Computed values

an extra Sb atom in amorphous La2O3 (charge +1, Fermi level at mid-gap, mean over cells' lowest sites) was studied in HSE06 on r2SCAN geometries (remark: not checked against measurements; a learned potential made the glass; the glass settled further in some cells; this method may prefer other sites), where its solution energy referenced to the isolated Sb atom equals -2.36 eV.

Within RPBE on rescaled r2SCAN geometries, the bound N–vacancy pair, with the vacancy on the Ta site, in Ta<sub>2</sub>AlC (P6<sub>3</sub>/mmc, #194) (3 Al and 1 Ta around N, counting Ta vacancy formation relative to pure Ta, N supplied by NH<sub>3</sub> with loss of H<sub>2</sub>) (remark: not checked against measurements; a site further from the vacancy may bind it more) is found to have a heat of solution without zero-point correction of 3.54 eV and an energy of solution corrected for zero-point vibrations using r2SCAN frequencies of 3.15 eV.

Within RPBE on r2SCAN geometries, an Au<sub>Hf</sub> center in HfC (Fm-3m, #225) (rich limits from the elemental reference phases or the onset of spontaneous vacancy formation, neglecting secondary compound phases) (remark: not checked against measurements) is found to have a defect formation energy of dissolved Au, Hf-rich chemical potentials, bulk Au reference of 6.18 eV and a defect formation energy of dissolved Au, C-rich chemical potentials, bulk Au reference of 5.06 eV.

Within r2SCAN+rVV10 on r2SCAN geometries, an extra Al atom in phosphosilicate glass with one P to eight Si (charge +2, Fermi level at mid-gap, mean over cells' lowest sites) (remark: not checked against measurements; the glass is a bond-switching model) is found to have an incorporation energy with respect to bulk Al of 0.97 eV.

Within optB86b-vdW on r2SCAN geometries, a Hf<sub>V</sub> center in V<sub>2</sub>N (P-31m, #162) (remark: not checked against measurements) is found to have a defect formation energy of dissolved Hf, chemical potentials fixed by bulk Hf and bulk V of 0.35 eV.

Within r2SCAN, Ge on Ru's site in Ru2Al3 (I4/mmm) (rich limits set by the pure elements or spontaneous vacancies, ignoring other compounds) (remark: not checked against measurements) is found to have a defect formation energy of dissolved Ge, Ru-rich chemical potentials, bulk Ge reference of 2.49 eV and a defect formation energy of dissolved Ge, Al-rich chemical potentials, bulk Ge reference of 0.57 eV.

Within PBEsol on r2SCAN geometries, a Mg<sub>Ru</sub> center in RuTi (Pm-3m, #221) (remark: not checked against measurements) is found to have a defect formation energy of dissolved Mg, chemical potentials fixed by bulk Mg and bulk Ru of 2.20 eV.

Within PBEsol on r2SCAN geometries, Zn on B's site in HfB2 (P6/mmm) (remark: not checked against measurements; may not be converged with the cell's size) is found to have a defect formation energy of dissolved Zn, chemical potentials fixed by bulk Zn and bulk B of 3.13 eV.

One Xe atom in amorphous GeS2 (at one cell's lowest site, centred 3.34 Å from the nearest atom of the undisturbed glass, closest contact Xe to S 3.51 Å) was studied in r2SCAN on r2SCAN+rVV10 geometries (remark: not checked against measurements; a learned potential made the glass), where its incorporation energy E<sub>inc</sub> (free-gas reference, negative means bound) equals 0.19 eV.

Within PBEsol on r2SCAN geometries, a Pd<sub>i</sub> center in HfN (Fm-3m, #225) (remark: not checked against measurements; it pushes an atom of N off its site) is found to have a heat of solution of Pd from bulk palladium of 8.87 eV.

Within PBEsol on r2SCAN geometries, V on Ta's site in TaN (P-6m2) (rich limits set by the pure elements or spontaneous vacancies, ignoring other compounds) (remark: not checked against measurements) is found to have a defect formation energy of dissolved V, Ta-rich chemical potentials, bulk V reference of 0.24 eV and a defect formation energy of dissolved V, N-rich chemical potentials, bulk V reference of -2.43 eV.

A vanadium-for-molybdenum substitution in MoSi<sub>2</sub> (I4/mmm, #139) was studied in RPBE on r2SCAN geometries (remark: not checked against measurements; may not be converged with the cell's size), where its defect formation energy of dissolved V, chemical potentials fixed by bulk V and bulk Mo equals 0.15 eV.

Within PBEsol on r2SCAN geometries, a Ni<sub>Si</sub> center in Mo<sub>3</sub>Si (Pm-3n, #223) (remark: not checked against measurements) is found to have a defect formation energy of dissolved Ni, chemical potentials fixed by bulk Ni and bulk Si of 1.26 eV.

A Mn<sub>i</sub> center in RuSi (Pm-3m, #221) was studied in PBEsol on r2SCAN geometries (remark: not checked against measurements; it pushes an atom of Si off its site), where its heat of solution of Mn from bulk manganese equals 6.09 eV.

Within HSE06 on r2SCAN geometries, Rh interstitial in a-ZrSiO<sub>4</sub> (charge state 0, ground-state site in each structural model, averaged over models) (remark: not checked against measurements; a learned potential made the glass) is found to have a solution energy referenced to the isolated Rh atom of -2.18 eV.

Au interstitial in a-Ru<sub>72</sub>B<sub>28</sub> (atom relaxed after insertion at the largest voids, unweighted mean over sites) was studied in r2SCAN (remark: not checked against measurements; a learned potential made the glass), where its incorporation energy with respect to bulk Au equals 1.90 eV.